Simulation summary

According to r²SCAN+rVV10, LaAsTe (Pnma) has a magnetic moment per atom of 0.00 μB/atom.